DFT results

GGA-PBE run on Co9NbTaTi in Amm2, +2% [100] uniaxial strain (remark: doubtful: the cells may be in different spin or electronic states, so their differences needn't come from the stated change) finished: electronic DOS in a window of about ±0.4 eV centered on the Fermi energy = 1.032 states/eV per atom, spin polarization around the Fermi energy = -50.01 %, largest atomic spin magnetic moment = 0.896 μ_B, E_strain = 0.823 meV/atom, uniaxial stress σ (positive in tension) = 2.887 GPa
GGA-PBEsol run on pyrite-type PtSb2 (remark: doubtful) finished: electronic DOS in a window of about ±0.4 eV centered on the Fermi energy = 0.155 states/eV per atom
GGA-PBE run on CrVSe2 in C2/m, -1% equibiaxial strain in (001) finished: electronic DOS in a window of about ±0.4 eV centered on the Fermi energy = 0.635 states/eV per atom, largest atomic spin magnetic moment = 3.409 μ_B, E_strain = 1.136 meV/atom, average in-plane stress (σ_xx + σ_yy)/2 (tensile > 0) = -0.930 GPa
DFT-LDA run on Mo3TaS5Te3 in Pm, ε = +2.4% along [100], all other strain components zero finished: electronic DOS in a window of about ±0.4 eV centered on the Fermi energy = 0.315 states/eV per atom
PW91 run on Ni7Co2Fe3 in P-4m2, +2.4% equibiaxial strain in (001) finished: electronic DOS in a window of about ±0.4 eV centered on the Fermi energy = 0.740 states/eV per atom, spin polarization around the Fermi energy = -54.52 %, largest atomic spin magnetic moment = 2.883 μ_B
r²SCAN run on Sn3C2Ge in P3m1, external pressure of 6 GPa finished: electronic DOS in a window of about ±0.4 eV centered on the Fermi energy = 0.186 states/eV per atom
LAK run on Ti4Co7Ge3Si3 in R3m, at 4 GPa finished: electronic DOS in a window of about ±0.4 eV centered on the Fermi energy = 0.731 states/eV per atom
r2SCAN+D3(BJ)-ATM run on Pt3ZrSSe7 in P3m1, constrained to the TiPt3SSe7 lattice finished: electronic DOS in a window of about ±0.4 eV centered on the Fermi energy = 0.167 states/eV per atom
GGA-PBE run on Al2WMoN4 in P3m1 finished: electronic DOS in a window of about ±0.4 eV centered on the Fermi energy = 0.584 states/eV per atom
GGA-PBEsol run on Ta5Ge3 in I4/mcm, +2.4% equibiaxial strain in (001) finished: electronic DOS in a window of about ±0.4 eV centered on the Fermi energy = 0.396 states/eV per atom, E_strain = 21.51 meV/atom, average in-plane stress (σ_xx + σ_yy)/2 (tensile > 0) = 8.451 GPa
r²SCAN run on rhombohedral Sb in R-3m finished: electronic DOS in a window of about ±0.4 eV centered on the Fermi energy = 0.130 states/eV per atom
GGA-PBE run on Nb3Ta3CN5 in Cm, -0.8% equibiaxial strain in (001) finished: electronic DOS in a window of about ±0.4 eV centered on the Fermi energy = 0.266 states/eV per atom
DFT-LDA run on AuMn in Pm-3m, +1% [001] uniaxial strain finished: electronic DOS in a window of about ±0.4 eV centered on the Fermi energy = 0.644 states/eV per atom, largest atomic spin magnetic moment = 3.478 μ_B, E_strain = 0.056 meV/atom, uniaxial stress σ (positive in tension) = 0.072 GPa; vs experimental value: unstrained AuMn (phase not stated): ordered moment 4.6 μB (for Mn, neutron diffraction)
GGA-PBEsol run on Ru4RhCoAl6 in P4mm finished: electronic DOS in a window of about ±0.4 eV centered on the Fermi energy = 0.552 states/eV per atom
GGA-PBE run on Ti4Ta4CN7 in Amm2 finished: electronic DOS in a window of about ±0.4 eV centered on the Fermi energy = 0.402 states/eV per atom
WC run on Fe2Mn in C2/m finished: electronic DOS in a window of about ±0.4 eV centered on the Fermi energy = 1.143 states/eV per atom, largest atomic spin magnetic moment = 1.446 μ_B
GGA-PBEsol run on Mo5B2Si in I4/mcm finished: electronic DOS in a window of about ±0.4 eV centered on the Fermi energy = 0.612 states/eV per atom
GGA-PBEsol run on W2SeO9 in P4/mmm (remark: doubtful: the average over energy may be far from the value at the Fermi level itself, and can even change the other way) finished: electronic DOS in a window of about ±0.4 eV centered on the Fermi energy = 0.322 states/eV per atom
DFT-LDA run on Al8Cu4Y in I4/mmm finished: electronic DOS in a window of about ±0.4 eV centered on the Fermi energy = 0.279 states/eV per atom
DFT-LDA run on Mo3NbSe8 in P-6m2 finished: electronic DOS in a window of about ±0.4 eV centered on the Fermi energy = 0.220 states/eV per atom
WC run on Pd2CoRuSi8 in P4mm finished: electronic DOS in a window of about ±0.4 eV centered on the Fermi energy = 0.297 states/eV per atom
GGA-PBE run on Al5Cu4Ag3 in Cmm2, external pressure of 5 GPa (remark: doubtful) finished: electronic DOS in a window of about ±0.4 eV centered on the Fermi energy = 0.273 states/eV per atom
GGA-PBEsol run on Mo2Ba3O7 in I4/mmm, constrained to the Ba3Zr2O7 lattice finished: electronic DOS in a window of about ±0.4 eV centered on the Fermi energy = 0.391 states/eV per atom
GGA-PBE run on CrSb in P63/mmc, started as wurtzite finished: electronic DOS in a window of about ±0.4 eV centered on the Fermi energy = 0.513 states/eV per atom, spin polarization around the Fermi energy = 73.88 %, largest atomic spin magnetic moment = 3.160 μ_B, energy relative to the P63/mmc phase = 306.4 meV/atom; vs experimental value: CrSb (B8_1 (NiAs type), P63/mmc): ordered moment 2.7 μB (for Cr, given as 2S, below Neel point, neutron diffraction)
GGA-PBEsol run on TaSiC2 in P3m1 finished: electronic DOS in a window of about ±0.4 eV centered on the Fermi energy = 0.338 states/eV per atom
GGA-PBEsol run on Fe7CoNi6 in P4/mmm, +1.2% uniaxial strain along [001] finished: electronic DOS in a window of about ±0.4 eV centered on the Fermi energy = 0.965 states/eV per atom, spin polarization around the Fermi energy = -18.40 %, largest atomic spin magnetic moment = 2.491 μ_B, E_strain = 0.751 meV/atom, uniaxial stress σ (positive in tension) = 2.174 GPa
GGA-PBEsol run on HfMoN2 in P4/mmm finished: electronic DOS in a window of about ±0.4 eV centered on the Fermi energy = 0.562 states/eV per atom
GFN1-xTB (tight binding) run on NbMo3S8 in Pmm2, +4.5% uniaxial strain along [001] (remark: doubtful: it relaxed to a cell whose proportions differ from the given one's by over 8%) finished: electronic DOS in a window of about ±0.4 eV centered on the Fermi energy = 0.322 states/eV per atom, E_strain = 13.09 meV/atom, uniaxial stress σ (positive in tension) = 5.088 GPa
GGA-PBE run on TiW3Si8 in Immm (remark: doubtful: the average over energy may be far from the value at the Fermi level itself, and can even change the other way) finished: electronic DOS in a window of about ±0.4 eV centered on the Fermi energy = 0.264 states/eV per atom
GGA-PBEsol run on Fe2AlO4 spinel in Fd-3m, +1.5% biaxial strain in the (111) plane, other dimensions held finished: electronic DOS in a window of about ±0.4 eV centered on the Fermi energy = 0.441 states/eV per atom, spin polarization around the Fermi energy = -74.55 %, largest atomic spin magnetic moment = 3.833 μ_B, E_strain = 5.997 meV/atom, average in-plane stress (σ_xx + σ_yy)/2 (tensile > 0) = 6.564 GPa
GGA-PBEsol run on Cr4Nb4CN3 in Amm2, +6.75% [100]/[010] shear strain finished: electronic DOS in a window of about ±0.4 eV centered on the Fermi energy = 0.419 states/eV per atom, E_strain = 46.45 meV/atom, τ_shear = 19.78 GPa
GGA-PBE run on NiCoSi4 in C2/m, -3.6% [100] uniaxial strain finished: electronic DOS in a window of about ±0.4 eV centered on the Fermi energy = 0.179 states/eV per atom